| compound | space group | case | functional | ionization potential (IP) [eV] |
|---|---|---|---|---|
| BeHgS2 | I-42d | (110) facet, 7.7-Å-thick slab | HSE06 | 6.7 |
| Hf2Zr3S7Se3 | - | Sn substituting for Hf (next to 2 S and 4 Se) in a sheet, 1 in 4 | HSE12s | 6.8 |